Computed values

Within PET-MAD-S 1.6 (machine-learned potential), LiAsSe2 [Cc] (remark: doubtful: the cell is unstable against strain in DFT) is found to have a G_VRH of 14.69 GPa, a Hill-averaged Young's modulus of 35.40 GPa, a Poisson's ratio (Voigt–Reuss–Hill average) of 0.205, a longitudinal sound velocity v_l (polycrystalline) of 3.008 km s⁻¹, a transverse elastic wave velocity in the polycrystal of 1.833 km s⁻¹ and a θ_D from elastic constants of 212.7 K.
Within MACE-MPA-0 (machine-learned potential), Ag [Fm-3m] is found to have a G_VRH of 26.23 GPa, a Hill-averaged Young's modulus of 71.14 GPa, an elastic stiffness c11 of 100.3 GPa, an elastic stiffness c12 of 73.51 GPa, an elastic stiffness c44 of 40.98 GPa and a Poisson's ratio (Voigt–Reuss–Hill average) of 0.356. As measured, it has a shear modulus of 30.3 GPa (fcc), a Young's modulus of 76 GPa (fcc), a C11 of 122 GPa (cubic, single crystal, 298 K, adiabatic), a C12 of 89.7 GPa (fcc, single crystal, 298 K), a C44 of 45.4 GPa (cubic, 298 K) and a Poisson's ratio of 0.379 (polycrystal, drawn rod, static lateral contraction).
Within SevenNet-l3i5+D3(BJ) (machine-learned potential), NaSbSe2 [R-3m, no. 166] (on the lattice of NaAsSe2) is found to have a G_VRH of 23.09 GPa, a Hill-averaged Young's modulus of 62.06 GPa, an elastic stiffness c11 of 107.4 GPa, an elastic stiffness c12 of 53.28 GPa, an elastic stiffness c13 of 48.99 GPa and an elastic stiffness c33 of 84.08 GPa.
Within SevenNet-0 (machine-learned potential), In2AuCuAg4 [Pmm2, no. 25] is found to have a G_VRH of 11.86 GPa, a Hill-averaged Young's modulus of 34.05 GPa, a Poisson's ratio (Voigt–Reuss–Hill average) of 0.436, a longitudinal sound velocity v_l (polycrystalline) of 3.159 km s⁻¹, a transverse elastic wave velocity in the polycrystal of 1.063 km s⁻¹ and a θ_D from elastic constants of 136.8 K.
Within SevenNet-0 (machine-learned potential), Al2YLaO6 [P4/mmm, no. 123] is found to have a G_VRH of 108.0 GPa, a Hill-averaged Young's modulus of 273.2 GPa, an elastic stiffness c11 of 324.9 GPa, an elastic stiffness c12 of 130.3 GPa, an elastic stiffness c13 of 125.3 GPa and an elastic stiffness c33 of 328.7 GPa.
C15 Mo2Zr was studied in PET-OMat-S (machine-learned potential), where its G_VRH equals 55.43 GPa, its Hill-averaged Young's modulus equals 151.0 GPa, its elastic stiffness c11 equals 249.5 GPa, its elastic stiffness c12 equals 149.5 GPa, its elastic stiffness c44 equals 59.39 GPa and its Poisson's ratio (Voigt–Reuss–Hill average) equals 0.362. Experimentally, it has a shear modulus of 66.1 GPa (C15 Laves, polycrystal, corrected for porosity, sample contains 5% Mo, pulse-echo ultrasound).
Mn2Cd3Mg3O8 [Pmm2, no. 25] was studied in SevenNet-l3i5 (machine-learned potential) (remark: not the ground state), where its G_VRH equals 56.29 GPa, its Hill-averaged Young's modulus equals 148.6 GPa, its Poisson's ratio (Voigt–Reuss–Hill average) equals 0.320, its longitudinal sound velocity v_l (polycrystalline) equals 6.059 km s⁻¹, its transverse elastic wave velocity in the polycrystal equals 3.119 km s⁻¹ and its θ_D from elastic constants equals 459.0 K.
Zn5Hg2SeTe6 [Imm2] was studied in PET-MAD-S 1.6+D3(BJ) (machine-learned potential), where its G_VRH equals 20.58 GPa, its Hill-averaged Young's modulus equals 53.98 GPa, its Poisson's ratio (Voigt–Reuss–Hill average) equals 0.312, its longitudinal sound velocity v_l (polycrystalline) equals 3.409 km s⁻¹, its transverse elastic wave velocity in the polycrystal equals 1.783 km s⁻¹ and its θ_D from elastic constants equals 193.7 K.